Calculated properties

DFT (r2SCAN) gives AgTa3O8 (Ibam) a square root of the a-axis mean-square displacement of O at 298 K of 0.079 angstrom, an rms displacement of O along the b axis at 298 K of 0.080 angstrom and an rms displacement of O along c at 298 K of 0.077 angstrom.
r2SCAN+rVV10 gives Mg(NO3)2·2H2O (P21/c) a square root of the a-axis mean-square displacement of H at 298 K of 0.196 angstrom, an rms displacement of H along the b axis at 298 K of 0.214 angstrom, an rms displacement of H along c at 298 K of 0.211 angstrom, a square root of the a-axis mean-square displacement of O at 298 K of 0.120 angstrom, an rms displacement of O along the b axis at 298 K of 0.147 angstrom and an rms displacement of O along c at 298 K of 0.128 angstrom.
DFT (r2SCAN) predicts that NiPtSi2 (P21/m) has a square root of the a-axis mean-square displacement of Ni at 298 K of 0.063 angstrom, an rms displacement of Ni along the b axis at 298 K of 0.086 angstrom, an rms displacement of Ni along c at 298 K of 0.075 angstrom, a square root of the a-axis mean-square displacement of Pt at 298 K of 0.060 angstrom, an rms displacement of Pt along the b axis at 298 K of 0.069 angstrom and an rms displacement of Pt along c at 298 K of 0.058 angstrom.
DFT (r2SCAN) predicts that Pb2OClF (Cmme) has a square root of the a-axis mean-square displacement of Pb at 298 K of 0.114 angstrom, an rms displacement of Pb along the b axis at 298 K of 0.109 angstrom, an rms displacement of Pb along c at 298 K of 0.115 angstrom, a square root of the a-axis mean-square displacement of O at 298 K of 0.103 angstrom, an rms displacement of O along the b axis at 298 K of 0.116 angstrom and an rms displacement of O along c at 298 K of 0.113 angstrom.
r2SCAN+U gives AlCrW2O8 (P2/c) a square root of the a-axis mean-square displacement of Al at 298 K of 0.058 angstrom, an rms displacement of Al along the b axis at 298 K of 0.063 angstrom, an rms displacement of Al along c at 298 K of 0.062 angstrom, a square root of the a-axis mean-square displacement of Cr at 298 K of 0.053 angstrom, an rms displacement of Cr along the b axis at 298 K of 0.053 angstrom and an rms displacement of Cr along c at 298 K of 0.055 angstrom.
DFT (r2SCAN) gives Ba5Gd8Zn4O21 (I4/m) an rms displacement of Ba along c at 298 K of 0.087 angstrom, a √⟨u_⊥c²⟩ of Ba at 298 K of 0.089 angstrom, an rms displacement of Gd along c at 298 K of 0.065 angstrom, a √⟨u_⊥c²⟩ of Gd at 298 K of 0.065 angstrom, an rms displacement of Zn along c at 298 K of 0.077 angstrom and a √⟨u_⊥c²⟩ of Zn at 298 K of 0.075 angstrom.
DFT (r2SCAN) predicts that orthorhombic YAlO3 has a square root of the a-axis mean-square displacement of Y at 298 K of 0.061 angstrom, an rms displacement of Y along the b axis at 298 K of 0.060 angstrom, an rms displacement of Y along c at 298 K of 0.062 angstrom, a square root of the a-axis mean-square displacement of Al at 298 K of 0.057 angstrom, an rms displacement of Al along the b axis at 298 K of 0.054 angstrom and an rms displacement of Al along c at 298 K of 0.056 angstrom.
DFT (r2SCAN) gives ThCr2Si2-type LaCo2Si2 (I4/mmm) an rms displacement of La along c at 298 K of 0.076 angstrom, a √⟨u_⊥c²⟩ of La at 298 K of 0.070 angstrom, an rms displacement of Co along c at 298 K of 0.076 angstrom, a √⟨u_⊥c²⟩ of Co at 298 K of 0.068 angstrom, an rms displacement of Si along c at 298 K of 0.093 angstrom and a √⟨u_⊥c²⟩ of Si at 298 K of 0.068 angstrom.
DFT (r2SCAN) predicts that RbOH·H2O (Cmc21) has a square root of the a-axis mean-square displacement of Rb at 298 K of 0.154 angstrom, an rms displacement of Rb along the b axis at 298 K of 0.159 angstrom, an rms displacement of Rb along c at 298 K of 0.150 angstrom, a square root of the a-axis mean-square displacement of O at 298 K of 0.156 angstrom, an rms displacement of O along the b axis at 298 K of 0.176 angstrom and an rms displacement of O along c at 298 K of 0.180 angstrom.
r2SCAN+U gives MgAl2VO6 (P1) a square root of the a-axis mean-square displacement of V at 298 K of 0.055 angstrom, an rms displacement of V along the b axis at 298 K of 0.054 angstrom, an rms displacement of V along c at 298 K of 0.055 angstrom, a square root of the a-axis mean-square displacement of O at 298 K of 0.062 angstrom, an rms displacement of O along the b axis at 298 K of 0.063 angstrom and an rms displacement of O along c at 298 K of 0.065 angstrom.
DFT (r2SCAN) predicts that CaRhRuO6 (P-31c) has an rms displacement of O along c at 298 K of 0.103 angstrom and a √⟨u_⊥c²⟩ of O at 298 K of 0.091 angstrom.
DFT (r2SCAN) predicts that Mg3TeO6 (R3) has an rms displacement of Mg along c at 298 K of 0.075 angstrom, a √⟨u_⊥c²⟩ of Mg at 298 K of 0.069 angstrom, an rms displacement of Te along c at 298 K of 0.051 angstrom, a √⟨u_⊥c²⟩ of Te at 298 K of 0.050 angstrom, an rms displacement of O along c at 298 K of 0.073 angstrom and a √⟨u_⊥c²⟩ of O at 298 K of 0.069 angstrom.
DFT (r2SCAN) gives BaMg2(AsO4)2 (R-3) an rms displacement of Ba along c at 298 K of 0.114 angstrom, a √⟨u_⊥c²⟩ of Ba at 298 K of 0.104 angstrom, an rms displacement of Mg along c at 298 K of 0.096 angstrom, a √⟨u_⊥c²⟩ of Mg at 298 K of 0.069 angstrom, an rms displacement of As along c at 298 K of 0.078 angstrom and a √⟨u_⊥c²⟩ of As at 298 K of 0.064 angstrom.
r2SCAN+rVV10 predicts that Ba3Mn2S6 (I4/mmm) has an rms displacement of Ba along c at 298 K of 0.096 angstrom, a √⟨u_⊥c²⟩ of Ba at 298 K of 0.103 angstrom, an rms displacement of Mn along c at 298 K of 0.095 angstrom, a √⟨u_⊥c²⟩ of Mn at 298 K of 0.089 angstrom, an rms displacement of S along c at 298 K of 0.109 angstrom and a √⟨u_⊥c²⟩ of S at 298 K of 0.105 angstrom.
r2SCAN+rVV10 gives ErCl3 (C2/m) a square root of the a-axis mean-square displacement of Er at 298 K of 0.146 angstrom, an rms displacement of Er along the b axis at 298 K of 0.146 angstrom, an rms displacement of Er along c at 298 K of 0.173 angstrom, a square root of the a-axis mean-square displacement of Cl at 298 K of 0.182 angstrom, an rms displacement of Cl along the b axis at 298 K of 0.182 angstrom and an rms displacement of Cl along c at 298 K of 0.176 angstrom.
DFT (r2SCAN) predicts that K2Ca(SO4)2·H2O (P21/m) has a square root of the a-axis mean-square displacement of H at 298 K of 0.173 angstrom, an rms displacement of H along the b axis at 298 K of 0.168 angstrom, an rms displacement of H along c at 298 K of 0.187 angstrom, a square root of the a-axis mean-square displacement of S at 298 K of 0.100 angstrom, an rms displacement of S along the b axis at 298 K of 0.100 angstrom and an rms displacement of S along c at 298 K of 0.100 angstrom.